First-principles data

KCsCl2 (P21/m, monoclinic), neutral vacancy on the Cl sublattice (V_Cl) (7-fold site), supercell of 32 atoms | LAK | net spin moment of the cell 1 μB | largest spin moment on one atom 0.024 μB
In3GaSe3S (P3m1), P substituting for S, 1 in 4 | PBE+D4 (remark: doubtful: the moment doesn't fit the electron count, so bands are partly filled on this k-mesh) | net spin moment of the cell 0.553 μB | largest spin moment on one atom 0.136 μB
PbC2O4 (P-1), N substituting for C (site 1 of 2), 1 in 8 | rev-vdW-DF2 | net spin moment of the cell 0.999 μB | largest spin moment on one atom 0.263 μB
Nb2YLaO8 (C2, monoclinic), Nb-site Hf (Hf_Nb) (site 2 of 2), sublattice concentration 1/4 | PBE | net spin moment of the cell 0.985 μB | largest spin moment on one atom 0.227 μB